Computed values

- Cu (Fm-3m), in compression along [100], other stresses relaxed: RPBE compressive Cauchy stress at a compressive strain of 10% 3.09 GPa, compressive Cauchy stress at a compressive strain of 12% 2.73 GPa